Calculated properties

At the HSE06 hybrid DFT level, CrScNa$_{2}$Se$_{4}$ (P2/m) (magnetic configuration: parallel) shows a net spin moment of 0.4 μ_B/atom. At the DFT (PBEsol) level, FeRh4ZnPb2 (P4/mmm) shows a net spin moment of 0.5 μ_B/atom. At the mTASK level, Ag$_{3}$CeSb$_{2}$ (P$\bar{3}$m1) shows a net spin moment of 0.2 μ_B/atom. According to r2SCAN meta-GGA, CaFeIrGe2 (I-4m2) has a net spin moment of 0.5 μ_B/atom. At the MS1 level, TiCoGe (P-62m) (at 2.5 GPa) shows a net spin moment of 0.3 μ_B/atom. At the DFT (PBEsol) level, CuOF (C2/m) shows a net spin moment of 0.3 μ_B/atom. At the PBEsol+SOC level, MoVCrN$_{3}$ (P3m1) (constrained to the CrVZrN$_{3}$ lattice) (remark: doubtful) shows a net spin moment of 0.2 μ_B/atom. According to BEEF-vdW, Au$_{5}$Cr (C2/m) ([001] axis strained uniaxially by -2%) has a net spin moment of 0.0 μ_B/atom. At the DFT-LDA level, Pt$_{2}$MnSc (P4/mmm) (-3.6% biaxial strain parallel to (001)) shows a net spin moment of 0.9 μ_B/atom. According to LDA+U, Gd2CuO4 (I4/mmm) has a net spin moment of 2.0 μ_B/atom. At the HSE03 level, Re$_{2}$Mo$_{2}$S$_{3}$Te$_{5}$ (P3m1) (at 2 gigapascals) shows a net spin moment of 0.1 μ_B/atom. At the DFT (PBEsol) level, FeRuSrO$_{6}$ (P$\bar{3}$1c) (-1.5% biaxial strain parallel to (0001)) (remark: doubtful) shows a net spin moment of 0.0 μ_B/atom.